First-principles data

1. cubic ZrIrCuAl in #216: PET-OMat-S (machine-learned potential) ΔHf -0.64 eV/atom